Simulation summary

Mn2NiPd3Ge3 (Amm2)
functional: DFT-PBEsol
remark: doubtful: the cell and its end members may not have kept one structure
energy relative to the composition-weighted average of MnPdGe and NiPdGe in their P-62m forms: 29.42 meV/atom